Simulation summary

We ran HSE on a nanosheet of CdO (cadmium(II) oxide) and found that its CBM depth below vacuum is 3.83 eV.
When the (11-20) facet of Cs2TiCl3Br3 (R3m) (11.1-Å-thick slab) is calculated with r2SCAN+rVV10, the CBM depth below vacuum is 4.88 eV.
When the (110) facet of half-Heusler ZrCoSb (4.3-Å-thick slab) is calculated with r²SCAN, the ionization potential is 3.89 eV.
When MoPt2-type VNi2 is calculated with SevenNet-l3i5 (machine-learned potential), the E_f is -0.26 eV/atom.
When CdInAlO4 (Imma) is calculated with MACE-MPA-0 (machine-learned potential), the bulk modulus B is 142 GPa.
We ran GGA-PBE on the (11-20) facet of AlYO3 (P3m1) (9.9-Å-thick slab) (remark: doubtful: it includes the strain energy of another functional's geometry) and found that its E_surf is 0.01 J m⁻².
We ran GGA-PBEsol on Y3In2Ga2AlN8 (C222) and found that its mean atomic volume is 12.2 Å³/atom.
We ran GGA-PBEsol on the (110) facet of RuIr (P4/mmm) (9.6-Å-thick slab) (remark: doubtful: it includes the strain energy of another functional's geometry) and found that its E_surf is 3.53 J m⁻².